First-principles data

Formula; Space group; System; Functional; Remark; Result
Cd2HgZnTe4; No. 6; neutral vacancy on the Hg sublattice, supercell size: 32 atoms; DFT-LDA; doubtful: the moment doesn't fit the electron count, so bands are partly filled on this k-mesh; "total spin moment m_s of the cell 0.739 μ_B; largest atomic spin magnetic moment 0.132 μ_B"
SrMg2N2; P4mm; Cu substituting for Mg, 25% Cu; PBEsol+D3(BJ); -; "total spin moment m_s of the cell 1 μ_B; largest atomic spin magnetic moment 0.304 μ_B"
Ba2ZrGeO6; No. 225; substitutional Al on the Ge site, substituted fraction x = 1/4; r2SCAN+D3(BJ)-ATM; doubtful; "total spin moment m_s of the cell 0.000 μ_B; largest atomic spin magnetic moment 0.000 μ_B"
In5GaN6; R3; neutral In vacancy (site 1 of 3), 24-atom cell; r²SCAN; -; "total spin moment m_s of the cell 3.001 μ_B; largest atomic spin magnetic moment 0.591 μ_B"
Ga6Al2N5P3; No. 6; substitutional C on the P site (site 1 of 3), substituted fraction x = 1/6; r2SCAN+rVV10; doubtful; "total spin moment m_s of the cell 0.112 μ_B; largest atomic spin magnetic moment 0.070 μ_B"
delafossite copper aluminum oxide; No. 166; substitutional Zr on the Cu site, substituted fraction x = 1/16; GGA-PBEsol; doubtful: the moment doesn't fit the electron count, so bands are partly filled on this k-mesh; "total spin moment m_s of the cell 1.25 μ_B; largest atomic spin magnetic moment 0.269 μ_B"
rock-salt PbTe; Fm-3m; Nb substituting for Pb, 1 in 16; DD-RSH-CAM; -; "total spin moment m_s of the cell 3 μ_B; largest atomic spin magnetic moment 2.086 μ_B"
BaV2O6 (barium metavanadate); No. 21; substitutional Ge on the vanadium site (site 1 of 2), substituted fraction x = 1/6; TASK; -; "total spin moment m_s of the cell 1 μ_B; largest atomic spin magnetic moment 0.450 μ_B"
nickel orthosilicate spinel; -; substitutional Hf on the Ni site, substituted fraction x = 1/8; r²SCAN; doubtful; total spin moment m_s of the cell 12 μ_B
ZrTiSnS6; No. 156; substitutional Sc on the Ti site, substituted fraction x = 1/4; r2SCAN+rVV10; doubtful; total spin moment m_s of the cell 0.958 μ_B
SiC2N4; No. 224; substitutional Cd on the Si site, substituted fraction x = 1/4; GGA-PBEsol; -; "total spin moment m_s of the cell 1.987 μ_B; largest atomic spin magnetic moment 0.164 μ_B"
Ag5InF8; No. 82; neutral vacancy on the Ag sublattice (4-fold site), supercell size: 28 atoms; r²SCAN; doubtful; "total spin moment m_s of the cell 1 μ_B; largest atomic spin magnetic moment 0.514 μ_B"
monoclinic zinc tungstate; -; substitutional Sn on the W site, substituted fraction x = 1/4; r2SCAN+rVV10; -; "total spin moment m_s of the cell 2 μ_B; largest atomic spin magnetic moment 0.711 μ_B"
pyrite-type platinum pernitride; -; substitutional Ru on the Pt site, substituted fraction x = 1/8; SCAN; doubtful: the moment doesn't fit the electron count, so bands are partly filled on this k-mesh; "total spin moment m_s of the cell 1.625 μ_B; largest atomic spin magnetic moment 0.977 μ_B"
K2TiO3 (potassium metatitanate); No. 63; substitutional Sr on the K site, substituted fraction x = 1/12; GGA-PBEsol; -; "total spin moment m_s of the cell 1 μ_B; largest atomic spin magnetic moment 0.190 μ_B"
CrTiZrN3; No. 107; substitutional O on the N site (next to 4 Cr, 1 Ti and 1 Zr), substituted fraction x = 1/15; HSE; doubtful; "total spin moment m_s of the cell 12.81 μ_B; largest atomic spin magnetic moment 3.131 μ_B"
Tl2PbHfSe4; C2/c; neutral Pb-on-Tl antisite, 32-atom cell; r²SCAN; doubtful: the moment doesn't fit the electron count, so bands are partly filled on this k-mesh; "total spin moment m_s of the cell 0.889 μ_B; largest atomic spin magnetic moment 0.215 μ_B"
CdIn2SnO6; No. 146; neutral antisite Cd on the In sublattice (site 2 of 2), supercell size: 30 atoms; r²SCAN; -; "total spin moment m_s of the cell 1 μ_B; largest atomic spin magnetic moment 0.149 μ_B"
HfZrSn2Se8; No. 164; substitutional P on the Se site (site 2 of 4), substituted fraction x = 1/24; rev-vdW-DF2; doubtful: the moment doesn't fit the electron count, so bands are partly filled on this k-mesh; "total spin moment m_s of the cell 0.715 μ_B; largest atomic spin magnetic moment 0.066 μ_B"
Li2MgSi; No. 216; neutral vacancy on the Mg sublattice, supercell size: 64 atoms; r²SCAN; doubtful: the moment doesn't fit the electron count, so bands are partly filled on this k-mesh; "total spin moment m_s of the cell 1.75 μ_B; largest atomic spin magnetic moment 0.084 μ_B"
InGa3Sb4; No. 6; neutral vacancy on the Sb sublattice (site 1 of 4), supercell size: 32 atoms; OFR2; doubtful; "total spin moment m_s of the cell 0.497 μ_B; largest atomic spin magnetic moment 0.084 μ_B"
Mg2SiTe4; No. 121; substitutional Bi on the Si site, substituted fraction x = 1/8; MS-B86bl; -; "total spin moment m_s of the cell 0.998 μ_B; largest atomic spin magnetic moment 0.113 μ_B"
Cu2GaAlS2Se2; C2; Cl substituting for S, 12.5% Cl; optPBE-vdW; -; "total spin moment m_s of the cell 0.924 μ_B; largest atomic spin magnetic moment 0.258 μ_B"
beta-Sr2SiO4; P21/c; Na substituting for Sr (8-fold site), 1 in 8; GGA-PBEsol; -; "total spin moment m_s of the cell 0.998 μ_B; largest atomic spin magnetic moment 0.335 μ_B"
Ge (germanium); No. 164; substitutional Cr, substituted fraction x = 1/36; r²SCAN; doubtful: the moment doesn't fit the electron count, so bands are partly filled on this k-mesh; "total spin moment m_s of the cell 2.71 μ_B; largest atomic spin magnetic moment 3.104 μ_B"
In3PAs2; P63mc; neutral As vacancy (site 1 of 2), 36-atom cell; r²SCAN; doubtful; "total spin moment m_s of the cell 0.333 μ_B; largest atomic spin magnetic moment 0.039 μ_B"
Ga5AlAs4Sb2; No. 25; neutral vacancy on the As sublattice (site 2 of 4), supercell size: 24 atoms; HSE; doubtful; "total spin moment m_s of the cell 0.000 μ_B; largest atomic spin magnetic moment 0.000 μ_B"
SrAl6HfO12; C2; neutral Al vacancy (site 4 of 4), 40-atom cell; r²SCAN; -; "total spin moment m_s of the cell 3 μ_B; largest atomic spin magnetic moment 0.455 μ_B"
Ga3Al5As6Sb2; No. 8; substitutional Sn on the Sb site (next to 3 Al and 1 Ga), substituted fraction x = 1/6; HSE; doubtful; "total spin moment m_s of the cell 0.000 μ_B; largest atomic spin magnetic moment 0.000 μ_B"
Y2Co2Ga; C2/m; Ge substituting for Ga, 1 in 6; BEEF-vdW; doubtful; total spin moment m_s of the cell 4.981 μ_B
orthorhombic silicon diselenide; -; substitutional Cd on the Si site, substituted fraction x = 1/12; GGA-PBEsol; doubtful: the moment doesn't fit the electron count, so bands are partly filled on this k-mesh; "total spin moment m_s of the cell 1.844 μ_B; largest atomic spin magnetic moment 0.302 μ_B"
Mg2TiO4 (magnesium orthotitanate); No. 91; substitutional W on the Ti site, substituted fraction x = 1/4; GGA-PBEsol; -; "total spin moment m_s of the cell 1.999 μ_B; largest atomic spin magnetic moment 0.968 μ_B"